DFT results

Task: estimate the PBE0-D3(BJ)//ωB97X-D3(BJ) result for an intermediate in the gas-phase ligand-exchange reaction HfI₄ + Ga(CH₃)₃ → Hf(CH₃)I₃ + Ga(CH₃)₂I (off-pathway species, S = 0, with both reactant-side and product-side bonds) (remark: not checked against measurements).
Answer: enthalpy relative to the separated reactants at 298 K -43.3 kJ mol⁻¹

Q: What does PBE0-D3(BJ)//ωB97X-D3(BJ) give for the reactant complex of the gas-phase protolysis Zr(NH2)2F2 + NH3 → Zr(NH2)3F + HF (singlet) (remark: not checked against measurements)?
A: The enthalpy relative to the separated reactants at 298 K is -68.6 kJ mol⁻¹.

Q: What does PBE0-D3(BJ)//ωB97X-D3(BJ) give for the reactant complex of the gas-phase protolysis WH2Cp2 + CH3CH(CH3)OH → WH(CH3CH(CH3)O)Cp2 + H2 (S = 0) (remark: not checked against measurements)?
A: The enthalpy relative to the separated reactants at 298 K is -32.4 kJ mol⁻¹.

Task: estimate the PW6B95-D3(BJ)//ωB97X-D3(BJ) result for the product complex of the gas-phase ligand exchange Ta((CH3)3CN)(N(CH3)2)3 + SiH(CH3)3 → TaH((CH3)3CN)(N(CH3)2)2 + Si(CH3)3(N(CH3)2) (S = 0) (remark: not checked against measurements).
Answer: enthalpy relative to the separated reactants at 298 K -4.1 kJ mol⁻¹

Q: What does PW6B95-D3(BJ)//ωB97X-D3(BJ) give for the product complex of the gas-phase abstraction Sc(N(CH3)2)3 + O → Sc(CH3NCH2)(N(CH3)2)2 + OH (triplet multiplicity) (remark: not checked against measurements)?
A: The enthalpy relative to the separated reactants at 298 K is -395.0 kJ mol⁻¹.

Task: estimate the r²SCAN-D4//ωB97X-D3(BJ) result for the pre-reaction complex of the gas-phase protolysis RuF₅ + (CH₃)₂NNH₂ → Ru(CH₃N(CH₃)NH)F₄ + HF (S = 3/2) (remark: not checked against measurements; spin-contaminated).
Answer: enthalpy relative to the separated reactants at 298 K -157.0 kJ mol⁻¹

Task: estimate the ωB97M-V//ωB97X-D3(BJ) result for the reactant complex of the gas-phase protolysis AlCl3 + CH3CH2OH → Al(CH3CH2O)Cl2 + HCl (singlet) (remark: not checked against measurements).
Answer: enthalpy relative to the separated reactants at 298 K -137.6 kJ mol⁻¹

Task: estimate the r²SCAN-D4//ωB97X-D3(BJ) result for the post-reactive complex in the gas-phase reaction of RuF₅ with HI to give RuF₄I and HF (S = 3/2) (remark: not checked against measurements).
Answer: enthalpy relative to the separated reactants at 298 K -124.1 kJ mol⁻¹

Q: What does PW6B95-D3(BJ)//ωB97X-D3(BJ) give for the encounter complex in the gas-phase protolytic reaction of TiH₂F₂ with H₂ yielding TiH₃F and HF (S = 0) (remark: not checked against measurements)?
A: The enthalpy relative to the separated reactants at 298 K is -0.6 kJ mol⁻¹.

Q: What does r²SCAN-D4//ωB97X-D3(BJ) give for the reactant complex of the gas-phase oxidative addition Cu(acac) + N2H4 → Cu(acac)(NH2)2 (singlet; acac: acetylacetonate) (remark: not checked against measurements)?
A: The enthalpy relative to the separated reactants at 298 K is -135.6 kJ mol⁻¹.

Q: What does r²SCAN-D4//ωB97X-D3(BJ) give for the reactant complex of the gas-phase addition Ta((CH3)3CN)(N(CH3)2)3 + HCl → Ta((CH3)3CNH)(N(CH3)2)3Cl (S = 0) (remark: not checked against measurements)?
A: The enthalpy relative to the separated reactants at 298 K is -51.9 kJ mol⁻¹.

Task: estimate the ωB97M-V//ωB97X-D3(BJ) result for the post-reactive complex in the gas-phase reaction of Rh(CH₃O)₂F₄ with CH₃OH to give Rh(CH₃O)₃F₃ and HF (S = 3/2) (remark: not checked against measurements).
Answer: enthalpy relative to the separated reactants at 298 K -97.1 kJ mol⁻¹

Q: What does ωB97M-V//ωB97X-D3(BJ) give for the product complex (PC) for the abstraction VOCl₃(g) + SiCl₃(g) → VOCl₂(g) + SiCl₄(g) (doublet state) (remark: not checked against measurements)?
A: The enthalpy relative to the separated reactants at 298 K is -225.8 kJ mol⁻¹.

Q: What does ωB97M-V//ωB97X-D3(BJ) give for the reactant complex of the gas-phase abstraction Ru(cymene)(chd) + CH3 → Ru(cyclo[C(CH(CH2)(CH3))CHCHC(CH3)CHCH])(chd) + CH4 (doublet; chd: 1,3-cyclohexadiene, cymene: p-cymene) (remark: not checked against measurements)?
A: The enthalpy relative to the separated reactants at 298 K is -5.8 kJ mol⁻¹.

Task: estimate the PBE0-D3(BJ)//ωB97X-D3(BJ) result for the product complex (PC) for the abstraction RuF₅(g) + GeH₃(g) → RuF₄(g) + GeH₃F(g) (quintet) (remark: not checked against measurements).
Answer: enthalpy relative to the separated reactants at 298 K -330.9 kJ mol⁻¹

Q: What does PBE0-D3(BJ)//ωB97X-D3(BJ) give for the pre-reaction complex of the gas-phase insertion TiI₄ + GeH₂ → Ti(GeH₂I)I₃ (S = 0) (remark: not checked against measurements)?
A: The enthalpy relative to the separated reactants at 298 K is -102.1 kJ mol⁻¹.

Q: What does PW6B95-D3(BJ)//ωB97X-D3(BJ) give for the reactant complex of the gas-phase ligand exchange WH2(O)Cl2 + BH3 → WH3(O)Cl + BH2Cl (singlet) (remark: not checked against measurements)?
A: The enthalpy relative to the separated reactants at 298 K is -98.0 kJ mol⁻¹.

Task: estimate the PBE0-D3(BJ)//ωB97X-D3(BJ) result for the product-side complex of the gas-phase protolysis Sc(N(CH₃)₂)3 + CH₃OH = Sc(N(CH₃)₂)2(CH₃O) + HN(CH₃)₂ (S = 0) (remark: not checked against measurements).
Answer: enthalpy relative to the separated reactants at 298 K -197.6 kJ mol⁻¹

Task: estimate the PW6B95-D3(BJ)//ωB97X-D3(BJ) result for the encounter complex in the gas-phase protolytic reaction of Ti(CH₃O)F₃ with CH₃OH yielding Ti(CH₃O)₂F₂ and HF (S = 0) (remark: not checked against measurements).
Answer: enthalpy relative to the separated reactants at 298 K -46.9 kJ mol⁻¹

Task: estimate the PW6B95-D3(BJ)//ωB97X-D3(BJ) result for an intermediate of the gas-phase ligand exchange Rh(Me-amd)(CO)2 + SiH3N(CH3)2 → Rh(N(CH3)2)(CO)2 + SiH3N(C(CH3)(NCH3))(CH3) (singlet, with both the old and the new bonds; Me-amd: N,N'-dimethylacetamidinate) (remark: not checked against measurements).
Answer: enthalpy relative to the separated reactants at 298 K -9.7 kJ mol⁻¹

Task: estimate the PBE0-D3(BJ)//ωB97X-D3(BJ) result for the reactant complex of the gas-phase protolysis Al(CH3CH(CH3)O)(CH3O)(CH3) + CH3OH → Al(CH3CH(CH3)O)(CH3O)2 + CH4 (S = 0) (remark: not checked against measurements).
Answer: enthalpy relative to the separated reactants at 298 K -88.4 kJ mol⁻¹

Q: What does ωB97M-V//ωB97X-D3(BJ) give for the reactant complex of the gas-phase protolysis Zr(OH)F3 + H2O → Zr(OH)2F2 + HF (singlet) (remark: not checked against measurements)?
A: The enthalpy relative to the separated reactants at 298 K is -64.2 kJ mol⁻¹.

Q: What does ωB97M-V//ωB97X-D3(BJ) give for the product complex of the gas-phase protolysis Ir(Me-amd)(CO)2 + CH3OH → Ir(CH3O)(CO)2 + HMe-amd (singlet; HMe-amd: N,N'-dimethylacetamidine, Me-amd: N,N'-dimethylacetamidinate) (remark: not checked against measurements)?
A: The enthalpy relative to the separated reactants at 298 K is -47.8 kJ mol⁻¹.

Q: What does PBE0-D3(BJ)//ωB97X-D3(BJ) give for the reactant complex of the gas-phase ligand exchange Ti(N(CH3)2)3Cp + AlH3 → TiH(N(CH3)2)3 + AlH2Cp (S = 0) (remark: not checked against measurements)?
A: The enthalpy relative to the separated reactants at 298 K is -123.7 kJ mol⁻¹.

Q: What does PW6B95-D3(BJ)//ωB97X-D3(BJ) give for the reactant complex (RC) of Ir(Me-amd)(CO)₂ + CH₃OH → IrH(Me-amd)(CH₃O)(CO)₂, a gas-phase oxidative addition (singlet; Me-amd: N,N'-dimethylacetamidinate) (remark: not checked against measurements)?
A: The enthalpy relative to the separated reactants at 298 K is -23.8 kJ mol⁻¹.

Task: estimate the r²SCAN-D4//ωB97X-D3(BJ) result for the pre-reactive complex of the abstraction Al(C₂H₅)₃ + Br → Al(C₂H₄)(C₂H₅)₂ + HBr in the gas phase (doublet state) (remark: not checked against measurements).
Answer: enthalpy relative to the separated reactants at 298 K -202.5 kJ mol⁻¹

Task: estimate the r²SCAN-D4//ωB97X-D3(BJ) result for the pre-reaction complex of the gas-phase protolysis PtF₆ + CH₃C(O)OH → Pt(CH₃C(O)O)F₅ + HF (triplet multiplicity) (remark: not checked against measurements; strong spin-orbit coupling is left out).
Answer: enthalpy relative to the separated reactants at 298 K -79.8 kJ mol⁻¹